DFT results

Within PBEsol, S diffusion along the coincidence interface of Rh(111) with TiN(001) (matched at 16:11 surface cells, rotated by 4.3°, TiN strained by 2.4% and -0.8%) (remark: the same calculation in r2SCAN missed its lab check; an idealized interface) is found to have an energy of S in the substitutional position above its ground-state configuration there of 0.00 eV, a relative stability of the S_Rh–V_Rh pair (energy above the most stable S state there) of 0.35 eV and a ΔE of the S interstitial or interstitialcy vs. the most stable S configuration there of 0.87 eV.